Calculated properties

Ta$_7$Ni$_6$ in R$\bar{3}$m | GGA-PBEsol | density of states within about 0.4 eV of the Fermi level: 0.931 states/eV per atom | shear modulus (Hill average): 106.7 GPa | Young's modulus (Hill average): 278.1 GPa | elastic constant C11: 399.1 GPa | elastic constant C12: 156.9 GPa | elastic constant C13: 148.2 GPa